Computed values

Formula, Symmetry, System, Method, Remark, Result
Ba3In2O6, "I4/mmm, #139", -1.2% strain applied along the [001] axis, PBEsol, -, "energy relative to the unstrained cell 1.128 meV/atom; uniaxial stress, positive in tension -1.565 GPa"
C, Fd-3m, -1.5% biaxial strain in the (001) plane, LDA, -, "energy relative to the unstrained cell 9.679 meV/atom; mean in-plane stress, positive in tension -19.23 GPa"
Li2ZnSnS4, "I-42m, #121", "+1.5% [100] uniaxial strain, lateral dimensions fixed", PBE, -, "energy relative to the unstrained cell 0.915 meV/atom; uniaxial stress, positive in tension 0.880 GPa"
Ba2SrTi3O9, Cmmm, +1.2% uniaxial strain along [100], rigid-ion Morse (force field), -, "energy relative to the unstrained cell 1.300 meV/atom; uniaxial stress, positive in tension 2.762 GPa"
Sn2SiGe3, "Cm, #8", +1% strain applied along the [010] axis, PET-OMAD-S (machine-learned potential), -, "energy relative to the unstrained cell 0.562 meV/atom; uniaxial stress, positive in tension 0.694 GPa"
ordered Sn0.25Ge0.75Se, "Cm, #8", +6.75% shear deformation between [001] and [010], rev-vdW-DF2, -, energy relative to the unstrained cell 16.24 meV/atom; shear stress 3.060 GPa
α-magnesium, -, "+2.25% [11-20] uniaxial strain, lateral dimensions fixed", PBEsol, doubtful, energy relative to the unstrained cell 1.040 meV/atom
YScSi2O7, C2, -1.5% biaxial strain in the (001) plane, PET-OMat-S (machine-learned potential), -, "energy relative to the unstrained cell 3.768 meV/atom; mean in-plane stress, positive in tension -3.249 GPa"
Mg3GaAlO6, "R3m, #160", +1.5% strain applied along the [0001] axis, r²SCAN, -, "energy relative to the unstrained cell 1.718 meV/atom; uniaxial stress, positive in tension 3.409 GPa"
ordered Cd0.5Zn0.5Ga2O4, "F-43m, #216", (110)-plane biaxial strain: -1.2%, SevenNet-l3i5 (machine-learned potential), -, "energy relative to the unstrained cell 2.756 meV/atom; mean in-plane stress, positive in tension -3.230 GPa"
Ba2La2MnO6, I4/mmm, -1% uniaxial strain along [110], MACE-MPA-0 (machine-learned potential), -, "energy relative to the unstrained cell 0.585 meV/atom; uniaxial stress, positive in tension -1.065 GPa"
ordered In0.5Ga0.5N, "P3m1, #156", -3% strain applied along the [1-100] axis, PBE, -, "energy relative to the unstrained cell 7.379 meV/atom; uniaxial stress, positive in tension -5.526 GPa"
Au2CuGe3, "P-3m1, #164", (0001)-plane biaxial strain: -0.75%, MACE-MPA-0 (machine-learned potential), -, "energy relative to the unstrained cell 0.758 meV/atom; mean in-plane stress, positive in tension -0.857 GPa"
Cu, Fm-3m, +3% biaxial strain in the (110) plane, EAM (force field), -, "energy relative to the unstrained cell 16.62 meV/atom; mean in-plane stress, positive in tension 7.272 GPa"
stannite-type Cu2HgGeS4, -, "+2.25% [110] uniaxial strain, lateral dimensions fixed", SevenNet-0+D3(BJ) (machine-learned potential), -, "energy relative to the unstrained cell 3.574 meV/atom; uniaxial stress, positive in tension 2.558 GPa"
Si2CGe, I-42d, +2% biaxial strain in the (001) plane, PET-MAD-S 1.6+D3(BJ) (machine-learned potential), -, "energy relative to the unstrained cell 8.152 meV/atom; mean in-plane stress, positive in tension 4.375 GPa"
Pb3SnO4, Pm, -2% biaxial strain in the (001) plane, rev-vdW-DF2, -, "energy relative to the unstrained cell 5.605 meV/atom; mean in-plane stress, positive in tension -2.209 GPa"
SnSSe, "Cm, #8", (001)-plane biaxial strain: -0.8%, PET-OMat-S+D3(BJ) (machine-learned potential), -, "energy relative to the unstrained cell 1.298 meV/atom; mean in-plane stress, positive in tension -1.112 GPa"
WTiO4, "Cmmm, #65", "+1% [001] uniaxial strain, lateral dimensions fixed", MACE-MPA-0 (machine-learned potential), doubtful: it relaxed to a cell whose proportions differ from the given one's by over 8%, "energy relative to the unstrained cell 1.203 meV/atom; uniaxial stress, positive in tension 3.312 GPa"
monoclinic CoGe, C2/m, +3% shear strain between [010] and [100], MACE-MPA-0 (machine-learned potential), -, energy relative to the unstrained cell 3.423 meV/atom; shear stress 2.756 GPa
BaSrTi2O6, Fm-3m, -1.5% biaxial strain in the (001) plane, PBE, -, "energy relative to the unstrained cell 6.277 meV/atom; mean in-plane stress, positive in tension -5.314 GPa"
Pt3Se4Te2, -, "sheet, +2% biaxial strain in its plane", PET-OMat-S (machine-learned potential), -, "energy relative to the unstrained cell 8.039 meV/atom; mean in-plane stress, positive in tension 4.309 N/m"
ordered InP0.5Sb0.5, "P3m1, #156", +1.5% strain applied along the [0001] axis, LDA, -, "energy relative to the unstrained cell 1.966 meV/atom; uniaxial stress, positive in tension 1.440 GPa"
HfGe2SiO8, P3, -1.2% biaxial strain in the (0001) plane, CHGNet 0.3.0 (machine-learned potential), -, "energy relative to the unstrained cell 0.613 meV/atom; mean in-plane stress, positive in tension -0.476 GPa"
Al2PBi, "P3m1, #156", (11-20)-plane biaxial strain: +2.4%, r²SCAN, -, "energy relative to the unstrained cell 11.12 meV/atom; mean in-plane stress, positive in tension 2.875 GPa"
Li2SbNbO6, "R-3, #148", +1% strain applied along the [11-20] axis, PET-OMat-S (machine-learned potential), -, "energy relative to the unstrained cell 0.713 meV/atom; uniaxial stress, positive in tension 2.067 GPa"
zinc oxide, -, +5.4% shear deformation between [1-100] and [0001], Tersoff (force field), -, energy relative to the unstrained cell 4.181 meV/atom; shear stress 1.843 GPa
rhombohedral barium titanate, "R3m, #160", "+4.5% (0001) biaxial strain, out-of-plane dimension fixed", PET-MAD-S 1.6+D3(BJ) (machine-learned potential), -, "energy relative to the unstrained cell 45.02 meV/atom; mean in-plane stress, positive in tension 11.07 GPa"
Ta2Si3C5, "I-4m2, #119", (001)-plane biaxial strain: +0.8%, PET-OMAD-S (machine-learned potential), -, "energy relative to the unstrained cell 1.443 meV/atom; mean in-plane stress, positive in tension 2.413 GPa"
SiTi, "Fm-3m, #225", "-1.5% (001) biaxial strain, out-of-plane dimension fixed", PBEsol, doubtful: it includes the strain energy of another functional's geometry, energy relative to the unstrained cell -5.204 meV/atom
Ba2CuCrF8, "Fmmm, #69", "+1.5% (100) biaxial strain, out-of-plane dimension fixed", PET-OMat-S (machine-learned potential), -, "energy relative to the unstrained cell 3.074 meV/atom; mean in-plane stress, positive in tension 1.812 GPa"
PdGeO2, "R-3m, #166", "+2.4% (0001) biaxial strain, out-of-plane dimension fixed", MACE-MPA-0 (machine-learned potential), -, "energy relative to the unstrained cell 9.809 meV/atom; mean in-plane stress, positive in tension 5.108 GPa"